Simulation summary

PBEsol run on VOBr, Cl replacing O (Cl_O) in a sheet, dopant: Cl, 12.5% finished: WF = 4.95 eV
r²SCAN run on C49 TiSi2 (0 0 1), 3.5 Å slab finished: WF = 4.35 eV [measured: TiSi2 (Fddd): work function = 3.95 eV]